First-principles data

formula	system	method	result
second transition state in the aqueous cleavage of the Si-O bond of Si(OSiH3)2(NH2)-OSiH3 (a cluster model of silicon oxynitride) by HF with H3O⁺	3 further explicit waters, etchant at 1 mol/L, its parts already together, associative path; at this point: Si-O forms	ωB97M-V/SMD//B3LYP-D4	Si-O Wiberg bond order (bond to the leaving group) 0.57; intrinsic atomic orbital charge on the central Si 1.89 e; intrinsic atomic orbital charge on the leaving O -0.97 e; Si-O Wiberg bond order (forming bond) 0.06
third intermediate in the aqueous cleavage of the Si-O bond of Si(OSiH3)F2-OSiH3 (a cluster model of SiO2) by HF	6 further explicit waters, etchant at 1 mol/L, associative path; at this point: adduct	ωB97M-V/SMD//B3LYP-D4	Si-O Wiberg bond order (bond to the leaving group) 0.39; intrinsic atomic orbital charge on the central Si 1.94 e; intrinsic atomic orbital charge on the leaving O -0.85 e
first intermediate in the aqueous cleavage of the Si-O bond of Si(OSiH3)3-OH (a cluster model of SiO2) by HF with HCl	3 further explicit waters, etchant at 1 mol/L, its parts already together, associative path; at this point: adduct	ωB97M-V/SMD//B3LYP-D4	Si-O Wiberg bond order (bond to the leaving group) 0.62; intrinsic atomic orbital charge on the central Si 1.91 e; intrinsic atomic orbital charge on the leaving O -0.81 e; Si-F Wiberg bond order (new bond) 0.48
fourth transition state in the aqueous cleavage of the Si-O bond of Si(OSiH3)2(NH2)-OSiH3 (a cluster model of silicon oxynitride) by acid hydrolysis with H3O⁺	3 further explicit waters, etchant at 1 mol/L, associative path; at this point: Si-O breaks	ωB97M-V/SMD//B3LYP-D4	Si-O Wiberg bond order (bond to the leaving group) 0.18; intrinsic atomic orbital charge on the central Si 1.90 e; intrinsic atomic orbital charge on the leaving O -0.86 e